Simulation summary

According to DFT-r2SCAN, Ni4CuZn in Cmmm has a plasma frequency of 3.89 eV, a Fermi-surface rms average of v_F of 2.06 ×10⁵ m/s, an interconnect figure of merit ρλ of 9.28 ×10⁻¹⁶ Ω m², a min. plasma freq. of 3.30 eV, a ħω_p (max) of 4.18 eV and a resistivity × MFP along the best axis of 7.92 ×10⁻¹⁶ Ω m². According to DFT-r2SCAN, Au1 Cu1 Sb3 in P-6c2, No. 188 has a plasma frequency of 5.84 eV, a Fermi-surface rms average of v_F of 8.81 ×10⁵ m/s, an interconnect figure of merit ρλ of 13.4 ×10⁻¹⁶ Ω m², a min. plasma freq. of 5.68 eV, a ħω_p (max) of 6.16 eV and a resistivity × MFP along the best axis of 12.1 ×10⁻¹⁶ Ω m². According to DFT-r2SCAN, Ba1 Cu3 Si1 in P4/nmm, No. 129 has a plasma frequency of 4.42 eV, a Fermi-surface rms average of v_F of 5.77 ×10⁵ m/s, an interconnect figure of merit ρλ of 15.9 ×10⁻¹⁶ Ω m², a min. plasma freq. of 3.44 eV, a ħω_p (max) of 5.92 eV and a resistivity × MFP along the best axis of 9.52 ×10⁻¹⁶ Ω m². According to DFT-r2SCAN, Ca4Ag2In in P63/mmc has a plasma frequency of 2.75 eV, a Fermi-surface rms average of v_F of 3.28 ×10⁵ m/s, an interconnect figure of merit ρλ of 24.9 ×10⁻¹⁶ Ω m², a min. plasma freq. of 2.69 eV, a ħω_p (max) of 2.86 eV and a resistivity × MFP along the best axis of 24.6 ×10⁻¹⁶ Ω m².